Computed values

complexation reaction [Si(OH)4] + C4H6O5 ⇌ [Si(C4H4O5)(OH)2(H2O)] + H2O in aqueous medium, ligand, in any protonation state: L-malate
functional: PBE0-D3(BJ)/SMD//B3LYP-D4 with no outer waters
remark: not checked against measurements, and ωB97M-V/SMD's mean absolute error on binding constants is 8.1 log units
log10 of the equilibrium constant at 25 °C: -4.7

the gas-phase dissociative electron attachment e⁻ + MoCpH → MoH + Cp⁻
functional: B2GP-PLYP-D3(BJ)//ωB97X-D3(BJ)
remark: not checked against measurements; a ground state's spin is unsure
thermochemical threshold energy at 0 K: 1.51 eV